Task: estimate the MACE-MPA-0 (machine-learned potential) result for AuInSn (space group R-3m).
Answer: heat of formation -0.2 eV per atom

Q: What does PBEsol give for Fe7CoN2 (space group I4/mmm)?
A: The spin polarization around the Fermi energy is -18.27 %, the GH is 96.29 GPa, the Young's modulus (Voigt–Reuss–Hill average) is 251.7 GPa, the elastic stiffness constant C11 is 329.9 GPa, the elastic stiffness constant C12 is 172.7 GPa and the elastic stiffness constant C13 is 142.4 GPa.